Computed values

MS1 run on RuIrCu2Al8 (space group P422), Co substituting for Cu (next to 8 Al and 2 Ru), 1 in 8 (remark: doubtful: it includes the strain energy of another functional's geometry) finished: substitution energy = -0.43 eV